DFT results

Q: What does our DFT code (PBE-D3) give for SiH3NHCH3 at 250 °C?
A: The transition state energy E_TS on the oxide surface is 0.23 eV, the energy change for the reaction on oxide is -0.52 eV and the log10 of the exposure required to coat the hole, in Pa·s is 3.89.

Q: What does r2SCAN give for SmRh6As4 in P-6m2?
A: The formation energy per atom is -0.8 eV per atom.

Task: estimate the r2SCAN+rVV10 result for YAlS3 in Pnma.
Answer: ρ_calc 3.70 g/cm^3, ΔE vs. competing phases 31 meV/atom and energy of cohesion 5.29 eV per atom

Q: What does r2SCAN give for FeSi2 in C2/m?
A: The formation energy per atom is -0.1 eV per atom.
When FeSi2 (β-lebeauite, Cmce) is measured, the formation enthalpy is -19.4 kcal/mol (298 K).

Task: estimate the r2SCAN+rVV10 result for the (100) facet of Rb3TlAs2 in Ibam.
Answer: ionization potential 2.4 eV

Task: estimate the r2SCAN+rVV10 result for TlInCl6 in R-3.
Answer: ρ_calc 4.44 g/cm^3, ΔE vs. competing phases 51 meV/atom and energy of cohesion 2.76 eV per atom

Task: estimate the r2SCAN+rVV10 result for the (110) facet of tetragonal PbTiO3 in P4mm.
Answer: E_vac − E_VBM (semilocal DFT) 5.88 eV and electron affinity (semilocal DFT) 3.81 eV
Experiment gives PbTiO3 (P4mm) an ionisation energy of 6.9 eV (valence band maximum relative to vacuum).

Q: What does PySCF (B3LYP, small basis) give for SiMe3(NCC(F)(F)F), 100 °C?
A: The transition state energy E_TS on the oxide surface is 0.87 eV, the energy change for the reaction on oxide is -0.67 eV and the decimal logarithm of the fractional coverage on the more slowly coated surface is -11.8.